When the etch step (*Ge)2(*SiH)GeH + HCl(g) → (*Ge)2(*SiH)GeCl + H2(g) (HCl replacing H) on Si0.5Ge0.5(100)-(2×1), with one H on each dimer atom (1.22 nm² slab cell) is calculated with transition-state theory on r2SCAN+rVV10 (remark: this method missed its lab check on barriers; one random arrangement of the alloy), the log10 of the pseudo-first-order rate constant in s⁻¹ per free site, from the gas at 1 Torr and 25 °C is -12.9, the log10 of the pseudo-first-order rate constant in s⁻¹ per free site, from the gas at 1 Torr and 250 °C is -5.8, the log10 of the pseudo-first-order rate constant in s⁻¹ per free site, from the gas at 1 Torr and 600 °C is -1.9, the log10 k_ads→TS (s⁻¹) at 25 °C, adsorbed state as reactant is -6.6 and the log10 k_ads→TS (s⁻¹) at 250 °C, adsorbed state as reactant is 1.6.

When freestanding monolayer h-BN with Ti substituted at the B site is calculated with r2SCAN+rVV10 (remark: depends on the cell's size; a lower bound, as the guest's own compounds aren't counted; not checked against measurements), the neutral-state formation energy at B-rich chemical potentials, with hexagonal close-packed titanium as the Ti source is 3.47 eV and the neutral-state formation energy at N-rich chemical potentials, with hexagonal close-packed titanium as the Ti source is 0.78 eV.

We ran PBEsol ΔSCF on r2SCAN+rVV10 geometries on a C atom (bonded to H, O and 2 C) of intact adsorbed iPrOH on dried a-SiO2 with strained, exposed Si atoms and 1.4 free OH groups per nm² (adsorbate coverage of 0.69 per nm²) (remark: its lab check passed, but had no case like this; one small patch, and a learned potential made the glass; the surface is metastable, as it has a lower form; at best metastable, as a reacted form is lower) and found that its C 1s XPS peak position on a binding-energy scale zeroed at the adsorbate-free surface's vacuum level and calibrated with one measured line is 293.58 eV.

When an O atom (bonded to 1 In, 1 Ga and 1 Zn; 3.21 Å from the defect) at interstitial H (charge +1; as a hydroxyl; nearest metals Zn at 2.4 Å, Ga at 2.6 Å, Ga at 2.6 Å, In at 3.1 Å and Zn at 3.2 Å) in low-density amorphous structure of InGaZnO4 at 5.53 grams per cubic centimetre is calculated with r²SCAN (remark: not checked against measurements; a learned potential made the glass; without the cell's charged background, about 0.2 eV higher per unit of positive charge; with the core hole its sign may differ), the initial-state oxygen 1s core-electron binding energy minus its mean value in the film without defects is 0.01 eV and the initial-state oxygen 1s core-electron binding energy minus that of the same atom without the defect is 0.09 eV.

We ran CCSD(T)//PBE0-D3(BJ) on the gas-phase reaction WCl5(NH2) → WCl4(NH2) + Cl and found that its bond strength as the dissociation enthalpy at T = 298 K is 183.4 kJ/mol.

We ran r²SCAN on a gallium–nitrogen divacancy (VGa–VN) in wurtzite gallium nitride in P6_3mc (net spin moment: 2 μB for charge +2, 1 μB for charge +1) and found that its generalised configuration coordinate offset ΔQ between the +2 and +1 charge states is 1.44 amu^½ Å and its maximum ionic displacement between the +2 and +1 charge states is 0.08 angstrom.

When an isolated pair of neutral Ba and Tl atoms (lowest electronic state found, spin-unrestricted) is calculated with scalar-relativistic ωB97M-V (remark: unlike r2SCAN's), the net number of unpaired spins at a separation of 0.8 Å is 5, the net number of unpaired spins at a separation of 1 Å is 3 and the net number of unpaired spins at a separation of 2.2 Å is 1.

When a carbon interstitial defect (C_i) in w-aluminum nitride (charge +1, spin 1/2, about Cs symmetry, nucleus: Al with 3 N at 1.85 to 1.86 Å and 1 C at 1.95 Å, 2.72 Å from the atom with the most spin, mean of 2 alike) is calculated with r2SCAN on HSE06 geometries, the ²⁷Al quadrupolar coupling constant is 9.33 MHz and the N↑ − N↓ in the atom's Voronoi cell is 0.065 electrons.

We ran CCSD(T)//ωB97X-D3(BJ) on the gas-phase electron-impact dissociative ionization Ir(CO)3 + e⁻ → CO⁺ + Ir(CO)2 + 2e⁻ (remark: not checked against measurements) and found that its 0 K thermochemical threshold energy is 15.32 eV.

When the isolated neutral N–Al diatomic system (lowest electronic state found, head-on collision, vs. center-of-mass energy) is calculated with scalar-relativistic ωB97M-V (remark: not checked against measurements), the distance of closest approach at 1000 eV is 0.2973 angstrom and the distance of closest approach at 3000 eV is 0.1675 angstrom.

When a Ga atom (bonded to 5 O; 2.46 Å from the defect) at interstitial H (charge -1; as a hydroxyl; nearest metals Ga at 2.4 Å, Ga at 2.5 Å, Ga at 2.5 Å, Ga at 2.6 Å and Ga at 2.7 Å) in non-crystalline Ga2O3 is calculated with r²SCAN (remark: not checked against measurements; a learned potential made the glass; metals trap two of the electrons, and in HSE06 such forms are almost never as stable as charge +1; includes a lasting rearrangement of the glass; without the cell's charged background, about 0.2 eV higher per unit of positive charge; with the core hole its sign may differ), the initial-state gallium 1s core-electron binding energy minus its mean value in the film without defects is -0.52 eV and the initial-state gallium 1s core-electron binding energy minus that of the same atom without the defect is -0.43 eV.

When a hafnium vacancy (VHf) in monoclinic hafnium oxide in P2_1/c (net spin moment: 1 μB for charge -1, 0 μB for charge -2, metastable defect configuration for charge -1) is calculated with HSE (remark: one charge is never the lowest (negative U)), the generalised configuration coordinate offset ΔQ between the -1 and -2 charge states is 4.25 amu^½ Å and the maximum ionic displacement between the -1 and -2 charge states is 0.34 angstrom.

When a Si atom (bonded to 4 O at 1.61 to 1.63 Å; 3.2 Å from the defect's centre; 2.4 Å into the amorphous SiO2 from the interface) at interstitial H (charge -1; at the interface) in a stack of SiO2 on the (110) surface of Si0.75Ge0.25 constrained in plane to the silicon lattice is calculated with HSE (remark: one small model of the interface), the silicon partial atomic charge (IAO scheme, ground state) is 1.81 e.

When the CH3CC + O → CH2CC + OH reaction with all species adsorbed on Ru(0001) is calculated with rev-vdW-DF2 (remark: not checked against measurements), the reaction energy relative to isolated adsorbed species, without coadsorbate interactions is 0.87 eV.

We ran B2GP-PLYP-D3(BJ)//ωB97X-D3(BJ) on the gas-phase ion-pair formation e⁻ + SnMe(OH)3 → SnMe(OH)2⁺ + OH⁻ + e⁻ (remark: not checked against measurements) and found that its 0 K thermochemical threshold energy is 9.36 eV.

When an O vacancy near the interface of monoclinic HfO2(001) on amorphous SiO2 (0.6 Å into the amorphous SiO2 from interface 1, total charge 0, reaction: the O vacancy + H2 → 2 H on its cations) is calculated with r²SCAN (remark: one path at one site in one model; a lower spin state wasn't relaxed; only H's modes are counted, with one too many at the saddle; not checked against measurements), the zero-point vibrational energy (ZPVE) correction to the forward barrier height, with H is 0.033 eV, the ΔE_ZPE‡ (forward, D) is 0.023 eV, the change in reverse barrier height due to zero-point energy, H case is -0.040 eV, the zero-point energy correction to the reverse barrier for deuterium is -0.028 eV, the ΔE_ZPE (reaction, H) is 0.073 eV and the ZPE correction to the reaction energy (D) is 0.052 eV.

We ran scalar-relativistic r2SCAN on an isolated pair of neutral P and Os atoms (lowest electronic state found) and found that its splitting between the two lowest-energy electron configurations found (R = 0.25 Å) is 0.31 eV, its splitting between the two lowest-energy electron configurations found (R = 0.4 Å) is 0.66 eV, its splitting between the two lowest-energy electron configurations found (R = 0.45 Å) is 0.75 eV, its splitting between the two lowest-energy electron configurations found (R = 0.5 Å) is 0.25 eV, its splitting between the two lowest-energy electron configurations found (R = 0.6 Å) is 0.84 eV and its splitting between the two lowest-energy electron configurations found (R = 0.8 Å) is 0.64 eV.

When PdAl in P213 is calculated with r²SCAN (remark: not checked against measurements), the ρ₀λ product (constant mean free path approximation) is 18.4 ×10⁻¹⁶ Ω m².

When an iron atom occupying a titanium lattice site (FeTi) in rutile titanium dioxide in P4_2/mnm (charge +2, spin 2, about Cs symmetry, nucleus: O with 1 Fe at 1.76 Å and 2 Ti at 2.08 to 2.18 Å, 1.76 Å from the atom with the most spin, mean of 2 alike) is calculated with HSE, the PAW-sphere p spin population of the atom is 0.209 electrons.

When a vacancy of As in zinc-blende GaAs in F-43m (net spin 0 μB at charge +3 and 1 μB at charge +2) is calculated with r²SCAN (remark: one charge is never the lowest (negative U); one charge would lose its carrier to a band; such energies were too low in their lab check), the vertical emission energy for radiative electron capture at charge state +3 is 0.67 eV and the E_opt (vertical), hole photoionization to the valence band from charge +3 is 0.28 eV.

When polar HfO2 (Pca2_1, No. 29) with 12.5% overall cation-site Y occupancy built up by successively filling adjacent cation layers parallel to the bc plane and 3.12% of the O positions left empty to compensate (Hf28Y4O62 periodic cell, no epitaxial constraint, relaxed lattice) is calculated with r²SCAN (remark: not checked against measurements), the Hill bulk modulus, BH is 213 GPa and the Hill shear modulus, GH is 96 GPa.

We ran r²SCAN on a Zn atom (neighbours O at 1.93, 1.95, 1.96 and 2.00 Å; nearest metal Ga at 2.96 Å; 2.84 Å from the defect) at an O vacancy (charge +1; the missing O was bonded to 1 Ga and 2 Zn; nearest metals Ga at 1.8 Å, Zn at 1.9 Å, Zn at 2.6 Å, Zn at 2.8 Å and Zn at 2.9 Å) in amorphous oxide of Ga and Zn in the atomic ratio 1:5 (remark: a learned potential made the glass; this form is never the stable one in HSE06) and found that its s-channel spin population in the atom's projector augmented-wave sphere is -0.002 electrons, its atomic p spin population (PAW sphere) is -0.002 electrons and its d-orbital spin population in the atom's PAW sphere is 0.002 electrons.

We ran TASK on r2SCAN+rVV10 geometries on 2H-stacked WSe2 (P63/mmc) in which arsenic substitutes for 1.56% of the selenium atoms (impurity density 5.0×10²⁰ cm⁻³) (bulk layered compound, periodic impurities in the neutral charge state, lattice vectors from r2SCAN+rVV10 before doping, SOC off) (remark: not checked against measurements; the sampled k-points may miss some valleys) and found that its hole Fermi energy measured down from the top of the valence band is 0.232 eV and its conduction band edge energy measured from the Fermi level is 1.582 eV.

We ran harmonic transition-state theory on optB88-vdW//rev-vdW-DF2 on MoCl4* → MoCl3* + Cl* on Mo(110) already carrying 10.7 × 10¹⁴ Si adatoms/cm² (slab cell with a surface area of 1.12 nm²) (remark: the same calculation in rev-vdW-DF2 missed its lab check on clean surfaces' barriers; may be too fast, as any rise to the separated fragments isn't counted) and found that its log10 of the forward rate constant in s⁻¹ at 200 °C is 12.2, its log10 of the forward rate constant in s⁻¹ at 300 °C is 12.3, its log10 of the forward rate constant in s⁻¹ at 400 °C is 12.4 and its log10 of the reaction probability per gas-surface collision at 300 °C is 0.0.